Simulation summary

| formula | space group | functional | unit-cell parameter a [Å] | c lattice constant [Å] |
|---|---|---|---|---|
| trigonal In$_{4}$GaAlSb$_{6}$ | No. 156 | r2SCAN | 4.543 | 22.26 |